According to optB88-vdW//rev-vdW-DF2, the reaction Rh(cod)(Cp)* → Rh(Cp)* + cod* on Rh(111) precovered with 10.2 H per nm² (1.57 nm² cell, cod: 1,5-cyclooctadiene) (remark: the same calculation in rev-vdW-DF2 missed its lab check on clean surfaces' barriers; any barrier to entering the layer is left out; DFT didn't follow the whole path) has a transition-state energy referenced to the vapour-phase reactant of 0.16 eV.